Simulation summary

Calculations on Zn2HgSe3 (space group I2_12_12_1) with DFT-LDA yield an energy of formation of -0.39 eV per atom.
Calculations on Re2GaC (space group P6_3/mmc) with DFT-LDA yield an energy of formation of 0.30 eV per atom.
With PET-MAD-S 1.6 (machine-learned potential), we obtain for TlKF2 (space group R-3m) an energy of formation of -2.41 eV per atom.
With HSE06 hybrid DFT, we obtain for SrLaS2F (space group P4/nmm) an energy of formation of -2.82 eV per atom.
Calculations on HgSnBiP (space group I2_12_12_1) with PET-OMat-S (machine-learned potential) yield an energy of formation of 0.13 eV per atom.
With WC, we obtain for CaLaLiS3 (space group C2/m) (remark: doubtful: it includes the strain energy of another functional's geometry) an energy of formation of -2.02 eV per atom.
With HSE06 hybrid DFT, we obtain for ZrNb4VN6 (space group R3) an energy of formation of -1.31 eV per atom.
Calculations on LaRu2Al2 (space group I4/mmm) with r²SCAN+SOC yield an energy of formation of -0.51 eV per atom.
Calculations on Cd3ZnTe4 (space group Cm) with BEEF-vdW yield an energy of formation of -0.44 eV per atom.
Calculations on Ca2LaNbO6 (space group C2/m) with RPA@r²SCAN yield an energy of formation of -3.19 eV per atom.
Calculations on AgZrPO5 (space group C2/c) with HSE06 hybrid DFT (remark: doubtful: it includes the strain energy of another functional's geometry) yield an energy of formation of -2.50 eV per atom.
Calculations on ZrSnC2 (space group P3m1) with SCAN+rVV10 yield an energy of formation of 0.21 eV per atom.